First-principles data

tetragonal Ca3MgIn4 [P4/mmm], (110) surface, d_slab = 10.5 Å by HSE (remark: doubtful: the cells may differ in a second way, such as a distortion that only some of them made, so their differences needn't come from the stated change) → work function 3.22 eV
chalcopyrite CdGeP2 [I-42d] by GGA-PBEsol → formation energy -0.10 eV/atom; vs expt.: formation enthalpy -97.2 kJ/mol